Simulation summary

Calculations on SrCa3Cu4N4 (space group P-4m2) (gap: HSE06, wavelength: 589, thickness: 500) with r2SCAN with independent particles and HSE06's gap, where absorption reaches 1 per μm (remark: by direct transitions alone, 0.09 eV above the indirect gap) yield a photon energy at α = 1 × 10⁴ cm⁻¹ of 1.26 eV.